Calculated properties

| Crystal | Case | Method | Remark | Result |
|---|---|---|---|---|
| clean (1-102) facet of α-phase Al2O3 | ordered monolayer of the amine C6H7N (R-NH2 → RNH2*, R = phenyl) | BEEF-vdW on rev-vdW-DF2 geometries | this kind of calculation missed its lab check | packing density with the lower energy per molecule (2.74 vs. 4.11) 2.74 molecules/nm² |
| clean wurtzite ZnO(10-10) | ordered monolayer of the sulfonic acid C4H10O3S (R-SO3H → RSO3* + H*, R = butyl, H* on a surface anion) | BEEF-vdW on rev-vdW-DF2 geometries | this kind of calculation missed its lab check | packing density with the lowest energy per molecule among 2.39, 2.98 and 3.98 2.98 molecules/nm² |